First-principles data

According to PET-OMat-S (machine-learned potential), AgIn [P-6m2] (+4.5% (0001) biaxial strain, out-of-plane dimension fixed) has a lowest ω_opt(Γ) (< 0 if imaginary) of 58.71 cm-1.